First-principles data

r²SCAN+rVV10 predicts that a Se vacancy near the interface of amorphous Al2O3 on monolayer WSe2 (1.6 Å into the monolayer WSe2 from interface 1, at a site bonded to 3 W) (remark: one site in one model; includes a wider rearrangement of the stack; the same calculation in HSE06 missed its lab check) has an energy separation from the monolayer WSe2 VBM up to the (0/-1) transition level of 1.07 eV. r²SCAN+rVV10 predicts that a Se vacancy with added F near the interface of h-BN on monolayer WSe2 (1.6 Å into the monolayer WSe2 from interface 1) (remark: one site in one model; one charge is only metastable; includes a wider rearrangement of the stack; the same calculation in HSE06 missed its lab check) has an energy separation from the monolayer WSe2 VBM up to the (-1/-2) transition level of 1.77 eV.